- CaScTaAu2 in I-4m2, #119: PET-MAD-S 1.6 (machine-learned potential) average volume per atom 23 Å³ per atom
- ZnCd3As4P4 in P1: PET-MAD-S 1.6 (machine-learned potential) average volume per atom 23 Å³ per atom
- AgCuCdGeSeS3 in P1, #1: r2SCAN average volume per atom 22 Å³ per atom
- Mg2LaS3 in P-3m1: r²SCAN+SOC average volume per atom 20 Å³ per atom